Simulation summary

Q: What does r2SCAN give for L12 Pt₃In?
A: The density is 17.97 g/cm³, the energy above competing phases is -38 meV/atom, the cohesive energy is 5.29 eV/atom and the states at Fermi level is 0.78 per eV per atom.
In experiments on it, the density is 18.33 g/cm³ (yixunite).

Task: estimate the r2SCAN result for Ba₃SrSn₂O₆ (space group P3̄m1).
Answer: density 5.75 g/cm³, energy above competing phases 14 meV/atom and cohesive energy 5.09 eV/atom

Q: What does vdW-DF-cx give for Ge₃As₂Se₆ (space group R3̄m)?
A: The density is 5.74 g/cm³ and the energy above competing phases is 5 meV/atom.

Task: estimate the r2SCAN+U result for Cu₂FeO₂(BO₃) ludwigite.
Answer: density 5.15 g/cm³ and energy above competing phases 19 meV/atom

Q: What does r2SCAN+rVV10 give for Ag2GaBSe4 (space group I-4)?
A: The density is 5.88 g/cm³, the energy above competing phases is 24 meV/atom and the cohesive energy is 3.63 eV/atom.

Q: What does r2SCAN+rVV10 give for ZrSbSe (space group Immm)?
A: The density is 6.94 g/cm³, the energy above competing phases is 16 meV/atom, the cohesive energy is 4.93 eV/atom and the states at Fermi level is 0.16 per eV per atom.

Q: What does r2SCAN give for CoGa₂ (space group P4/mmm)?
A: The density is 7.52 g/cm³, the energy above competing phases is -16 meV/atom, the cohesive energy is 3.67 eV/atom and the states at Fermi level is 0.52 per eV per atom.

Q: What does r2SCAN give for Ta₅GaB₂ (space group I4/mcm)?
A: The density is 14.50 g/cm³, the energy above competing phases is 19 meV/atom, the cohesive energy is 7.45 eV/atom and the states at Fermi level is 0.41 per eV per atom.

Task: estimate the r2SCAN result for Y₃Ni₃Ga₈ (space group Cm).
Answer: density 6.91 g/cm³, energy above competing phases 62 meV/atom, cohesive energy 4.10 eV/atom and states at Fermi level 0.44 per eV per atom

Q: What does r2SCAN+U give for double perovskite Sr₂CrSbO₆ (space group C2/m)?
A: The density is 6.03 g/cm³ and the energy above competing phases is -35 meV/atom.

Q: What does r2SCAN give for Y₃RhGe₂ (space group Pnma)?
A: The density is 6.18 g/cm³, the energy above competing phases is 11 meV/atom, the cohesive energy is 5.25 eV/atom and the states at Fermi level is 0.39 per eV per atom.

Task: estimate the r2SCAN result for L21 MgNi₂Sn.
Answer: density 7.58 g/cm³, energy above competing phases 14 meV/atom, cohesive energy 3.80 eV/atom and states at Fermi level 0.48 per eV per atom

Task: estimate the r2SCAN result for Mn₇Co (space group Im3̄m).
Answer: density 6.61 g/cm³, energy above competing phases 66 meV/atom, cohesive energy 3.44 eV/atom and states at Fermi level 0.85 per eV per atom

Q: What does r2SCAN+U give for pyroxene CaMnGe₂O₆?
A: The density is 4.50 g/cm³ and the energy above competing phases is -12 meV/atom.

Q: What does rev-vdW-DF2 give for tetradymite Bi₂Te₂S?
A: The density is 7.36 g/cm³ and the energy above competing phases is -14 meV/atom.
When it is measured, the density is 7.5 g/cm³ (tetradymite, natural mineral).

Q: What does r2SCAN+rVV10 give for Zn₃BeSe₄ (space group P4̄3m)?
A: The density is 5.15 g/cm³, the energy above competing phases is 16 meV/atom and the cohesive energy is 3.31 eV/atom.